Cl3OTi (P2_1, monoclinic) by r²SCAN+rVV10 shifted to the HSE06 gap -> onset of direct absorption at 1 per μm 3.99 eV, computed onset above band gap 0.27 eV, onset of direct absorption at 10 per μm 4.34 eV, direct absorption at 589 nm 0.00 per μm, efficiency of an ideal solar cell 0.5 μm thick by direct absorption 0.2 %
Ag2IrMg3 (Cmmm, orthorhombic) by DFT (r2SCAN) -> wavelength (dip in reflectance) 420 nm, reflectance (dip in reflectance) 56 %